Compound & Case & Functional & Remark & Electron barrier shift (positive for an increase in effective work function) [eV] \\
\hline
TiN(111)/m-HfO2(001)/TiN(111) stack with an interstitial H & 0.9 Å from the electrode's outer plane at interface 1, 6.3×10¹³ per cm² & DFT (r2SCAN) & one site in one model; only its sign was checked against measurements & -0.01 \\